Crystal	Case	Theory	Remark	Segregation energy from a substitutional site in bulk Cu (negative if bound) [eV]
manganese at the Σ3 (112)[1-10] symmetric tilt grain boundary in fcc copper	replacing copper 2.5 Å from the grain-boundary plane, one solute atom for every 0.63 nm²	DFT-r2SCAN	this method missed its lab check	0.02